DFT results

compound, space group, case, theory, volume [Å³ per atom]
TaPt, Pmma, -, r²SCAN+SOC, 16
ZrTiAg, I4mm, +2% uniaxial strain along [100], PET-OMat-S (machine-learned potential), 20
YHfGe, P4/nmm, -, HISS+SOC, 23
MgCd2O3, P3m1, -, PET-OMAD-S (machine-learned potential), 15